MgPdZr (#189) was studied in DFT (LDA), where its formation energy equals -0.47 eV/atom.